First-principles data

compound  symmetry  functional  remark  result  measured
triclinic copper tungstate  P1̄, #2  RPBE  it relaxed far from the starting structure  calculated band gap 0.81 eV  band gap = 2.3 eV
AlB2-type vanadium diboride  -  r2SCAN+rVV10  -  lattice constant a 2.983 Å; lattice constant c 3.006 Å  a = 3.001, c = 3.061 Å (AlB2 type)
NaYbP2S6  P-1  revPBE+D3  -  lattice constant a 6.681 Å; lattice constant b 6.939 Å; lattice constant c 8.978 Å; cell angle α 88.46 degrees; cell angle β 87.12 degrees; cell angle γ 89.37 degrees  -
tetragonal Heusler Rh₂FeSn  -  r2SCAN meta-GGA  -  formation energy -0.38 eV per atom  -